Simulation summary

ReWSe4 (P-6m2, #187) by rev-vdW-DF2 → N(E) within ~0.2 eV of EF 0.619 states/eV per atom
CdMoTa2 (Fm-3m, #225) by r2SCAN (remark: doubtful) → electronic density of states at the Fermi level N(EF) 0.120 states/eV per atom
TiCs2Br3I3 (R3m, #160) by r2SCAN → E_f -1.68 eV/atom
NaTaSO2 (P4/mmm), +1% biaxial strain in the (110) plane by r2SCAN (remark: doubtful) → mh* (harmonic average over directions) 0.563 m0
AlGa4InN6 (Cm, #8) by PET-OMat-S (machine-learned potential) → lowest ω_opt(Γ) (< 0 if imaginary) 93.95 1/cm
TaYO4 (I-4m2, #119) by PBE → theoretical density 6.162 g/cm³, mean nearest-neighbor separation 2.028 angstrom, lattice constant a 4.017 angstrom, length of lattice vector c 11.15 angstrom, ⟨dNN⟩ (Y site, 6-fold coordination) 2.278 angstrom; vs experiment: TaYO4 (phase not stated): density = 7.5 g/cm³ (Nb-activated phosphor)
NbZr2HfO8 (P-4m2, #115) by SevenNet-0 (machine-learned potential) → elastic stiffness constant C44 2.01 GPa
MnSe2O6 (P21/c, #14), +3% uniaxial strain along [001] by PBEsol → average volume per atom 13.7 Å3/atom